Calculated properties

With OFR2, we obtain for Zr4AuGa (P4/mcc) an electronic density of states near the Fermi level (within about 0.4 eV) of 1.189 states/eV per atom.
Calculations on Sn_Ga (4-fold site) in YRh₂Ga₂ (Cmme, no. 67) (site fraction 1/12) with MS0 yield an electronic density of states near the Fermi level (within about 0.4 eV) of 0.469 states/eV per atom.
Calculations on Zn₃SSe₂ (Cc, no. 9) with DFT (r2SCAN) yield a length of lattice vector a of 6.824 Å, a cell length b of 11.82 Å and a lattice parameter c of 6.821 Å.
With DFT (LDA), we obtain for Mg₂Cr₂O₇(110) (C2/m, no. 12) (film thickness 4.9 Å) (remark: doubtful: it includes the strain energy of another functional's geometry) a surface energy γ of 1.00 J/m².